crystal, system, method, remark, smallest bond length d(Si–H) [Å], d_max(Si–H) [Å], Si-N bond distance [Å], Si–O(surf) bond length [Å], vertical distance above the highest heavy atom of the adsorbate-free surface [Å]
hydroxylated anatase TiO₂(001) surface (4.7 terminal OH/nm²), "Si atom (bonded to 3 H and N, and to O of the surface) of intact adsorbed trisilylamine, surface concentration Γ = 0.78 nm⁻²", r²SCAN+rVV10, the real surface's full reconstruction is left out, 1.48, 1.66, 1.91, 1.68, 0.6